Computed values

α-manganese sulphate was studied in r²SCAN+U, where its crystal density equals 3.44 g/cm3 and its energy relative to competing phases equals -130 meV atom⁻¹. In experiments on it, the density is 3.46 g/cm³ (α, X-ray density, from lattice constants).